Computed values

compound, space group, method, result
Ti5MnFe4, "P4/mmm, no. 123", r2SCAN, net magnetization 0.039 T; Fermi-level spin polarization -40 %
PdP3O9, "Cc, no. 9", r2SCAN, net magnetization 0.072 T
ZrV3Rh6, "P2_1/m, no. 11", r2SCAN, net magnetization 0.18 T; Fermi-level spin polarization 32 %
C26H24Cl2N8NiO10S2, P-1, r2SCAN+rVV10, net magnetization 0.031 T
NbV5Ru6, Cmmm, r2SCAN, net magnetization 0.34 T; Fermi-level spin polarization 71 %
Ba2LaPt, "Amm2, no. 38", r2SCAN+rVV10, net magnetization 0.012 T; Fermi-level spin polarization -4 %
Ni4Pd3Pt2, "C2/m, no. 12", r2SCAN, net magnetization 0.54 T; Fermi-level spin polarization -71 %
K3NpZr2Te6, "P-1, no. 2", r2SCAN+rVV10, net magnetization 0.18 T; Fermi-level spin polarization 71 %
CrZrTi2S6, R3, r2SCAN, net magnetization 0.23 T; Fermi-level spin polarization 4 %
HfNi4Sn, "F-43m, no. 216", r2SCAN, net magnetization 0.060 T; Fermi-level spin polarization 28 %
EuPtBr6, "C2/c, no. 15", r2SCAN+rVV10, net magnetization 0.36 T; Fermi-level spin polarization 75 %
CrMnCoSi, "F-43m, no. 216", r2SCAN, net magnetization 0.52 T; Fermi-level spin polarization 100 %